Computed values

When monoclinic Rb2BaAs2O6 (C2/m, monoclinic) is calculated with r²SCAN + SOC, the valence spin splitting is 0.00 meV, the valence spin splitting coefficient α is 0.00 eV Å, the conduction spin splitting is 0.00 meV and the conduction spin splitting coefficient α is 0.00 eV Å.
When orthorhombic AcMg2TaN4 (Pmn2_1, orthorhombic) is calculated with r²SCAN + SOC, the valence spin splitting is 8 meV, the valence spin splitting coefficient α is 0.22 eV Å, the conduction spin splitting is 3 meV and the conduction spin splitting coefficient α is 0.18 eV Å.
When triclinic BiHP4O12 (P-1, triclinic) is calculated with r²SCAN + SOC, the valence spin splitting is 0.00 meV, the valence spin splitting coefficient α is 0.00 eV Å, the conduction spin splitting is 0.00 meV and the conduction spin splitting coefficient α is 0.00 eV Å.
When Sr4Ta2O9 (P63/m) is calculated with r²SCAN + SOC, the valence spin splitting is 0.00 meV, the valence spin splitting coefficient α is 0.00 eV Å, the conduction spin splitting is 0.00 meV and the conduction spin splitting coefficient α is 0.00 eV Å.